Calculated properties

CoMoF7 (P-3); r²SCAN+U+rVV10; formation energy: -2.52 eV per atom
Ca4AgO5 (I4/m); r2SCAN meta-GGA; formation energy: -2.60 eV per atom
Ho₄Ga₂AlSi₂ (#12); r2SCAN meta-GGA; formation energy: -0.77 eV per atom
ZrB2P2 (P-6m2); r2SCAN meta-GGA; formation energy: -0.32 eV per atom
SrCoMoN₃ (#14); r²SCAN+rVV10; formation energy: -0.61 eV per atom
Nb₂VSe₈S (#11); r²SCAN+D4; formation energy: -0.75 eV per atom
Ga₂N (#18); r2SCAN meta-GGA; formation energy: -0.39 eV per atom
gamma-AgI; r2SCAN meta-GGA; formation energy: -0.31 eV per atom [lab value: formation enthalpy -14.91 kcal/mol (zinc blende (γ))]
CrN₂ (#187); r2SCAN meta-GGA; formation energy: -0.33 eV per atom
ZnInGeN₃ (#33); r2SCAN meta-GGA; formation energy: -0.22 eV per atom
Fe3Co3Zn2 (Amm2); r2SCAN meta-GGA; formation energy: -0.08 eV per atom
Mg₃Bi (#139), ISPIN = 1; r²SCAN+rVV10; formation energy: -0.09 eV per atom
BaLaMnF₇ (#14); r²SCAN+U; formation energy: -3.94 eV per atom
ZrNbMoN₅ (#14); r2SCAN meta-GGA; formation energy: -0.99 eV per atom
TaFe₂As₃ (#193); r²SCAN+rVV10; formation energy: -0.18 eV per atom
Hf₃V₂O₈ (#13); HSE06 hybrid DFT; formation energy: -3.22 eV per atom